DFT results

According to r2SCAN meta-GGA, the (100) surface of Sr2In3 in Fdd2 (8.5 Å film) has a ⟨dNN⟩ of 3.128 Å, a separation of the film's two opposite outermost atomic planes of 7.192 Å and a shortest interatomic distance d_min of 2.828 Å. At the r2SCAN meta-GGA level, IrNiSn4(101) in P4/mmm (film 10.9 angstroms in thickness) shows a surface energy γ of 0.71 J m-2. At the r2SCAN meta-GGA level, a neutral O vacancy in La3ZnO in Imma (30-atom cell, from the pure elements) shows an E_f of 6.93 eV. At the PBEsol+D3(BJ) level, the (110) surface of Li2O in Fm-3m (4.9 Å film) shows an E_vac − E_VBM of 4.81 eV. At the r2SCAN+SOC level, the Se_Te defect (site 1 of 2) in Y4SnPTe2 in P2/m (site fraction 1/8) (remark: doubtful: it includes the strain energy of another functional's geometry) shows a substitutional energy of -0.54 eV. At the r2SCAN meta-GGA level, Si27PC4 in P1 (mid pair) shows a shortest P···P pair distance d_min of 3.445 Å. At the HSE06 hybrid DFT level, CeAgPb(10-10) in P63mc (film 8.4 angstroms in thickness) shows a density of states N(E) averaged over approximately EF ± 0.2 eV of 0.460 states/eV per atom, a spin polarization near EF of -13.12 % and a largest on-site spin moment of 1.038 Bohr magnetons. At the DFT-LDA level, aluminum(001) in P4132 (film 6.9 angstroms in thickness) shows a density of states N(E) averaged over approximately EF ± 0.2 eV of 0.482 states/eV per atom. At the MACE-MPA-0 (machine-learned potential) level, Ru2Co3Ni2 in Cm shows a mean atomic volume of 11.9 Å³ per atom. At the DFT-LDA level, Pt2Ni3Cu5 in P-6m2 (remark: doubtful: it includes the strain energy of another functional's geometry) shows an E_form of 0.05 eV per atom. At the HSE06 hybrid DFT level, Ba2PI in R-3m shows a conduction-band effective mass of 0.47 m₀. At the N12 level, ordered Ta0.5Nb0.5Pt3 in Pmm2 shows a density of states N(E) averaged over approximately EF ± 0.4 eV of 0.571 states/eV per atom.